DFT results

At the r²SCAN+rVV10 level, ferroelectric orthorhombic (Pca2_1) Hf₀.₅Zr₀.₅O₂(001) sandwiched between short-circuited Si-terminated CoSi₂(001) electrodes (8 cation planes thick, ordered alloy, fluorite-type CoSi2 strained to fit the film, abrupt single-domain model, polarization counted from cubic fluorite, with 1/2 O removed and 1/2 F added for each outermost cation at its top interface, polarized away from the top interface, planes counted from the interface that the polarization points away from) (remark: not checked against measurements; the electrode is strained by up to 5.1%) shows an average cation Bader charge in cation layer 1 of 2.52 e, an average cation Bader charge in cation layer 2 of 2.67 e, an average cation Bader charge in cation layer 3 of 2.67 e, an average cation Bader charge in cation layer 4 of 2.67 e, an average cation Bader charge in cation layer 5 of 2.67 e and an average cation Bader charge in cation layer 6 of 2.67 e.
At the r²SCAN+rVV10 level, a polar Pca2_1 HfO₂(111) slab between the (0001) faces of two ruthenium electrodes shorted together (6 cation planes thick, hcp Ru strained to fit the film, abrupt single-domain model, polarization counted from cubic fluorite, with 1/2 O removed and 1/2 F added for each outermost cation at its top interface, polarized toward the top interface, planes counted from the interface that the polarization points away from) (remark: not checked against measurements) shows an average cation Bader charge in cation layer 1 of 2.57 e, an average cation Bader charge in cation layer 2 of 2.66 e, an average cation Bader charge in cation layer 3 of 2.66 e, an average cation Bader charge in cation layer 4 of 2.66 e, an average cation Bader charge in cation layer 5 of 2.66 e and an average cation Bader charge in cation layer 6 of 2.45 e.